{"formula": "clean tungsten (110) versus OH-terminated amorphous SiO2 (4.1 OH/nm²)", "case": "initial uptake of tricarbonyl(trimethylenemethane)ruthenium after the inhibitor acetylacetone (enol) (100 Pa; a layer with a one-molecule gap in each cell wherever it stays), 10 Pa precursor partial pressure", "xc": "transition-state theory on rev-vdW-DF2//r2SCAN+rVV10 (no better than guessing on published processes)", "remark": "this method missed its lab check on sticking probabilities; first steps on ideal surfaces, not a film's selectivity; one patch of a glass that a learned potential made; the limits are for a further step that takes 1 s or no time; the reference surface relaxed to a lower form; the slab has a lower form; this approach missed its lab check on selectivity; uptake on W(110) may be too high", "lower limit of the common logarithm of the W(110)-to-SiO2 uptake-rate ratio at 250 °C": 7.9, "lower limit of the common logarithm of the W(110)-to-SiO2 uptake-rate ratio at 350 °C": 7.5, "upper limit of log10 of the uptake rate on W(110) over that on SiO2 at 250 °C": 10.3, "upper limit of log10 of the uptake rate on W(110) over that on SiO2 at 350 °C": 11.6}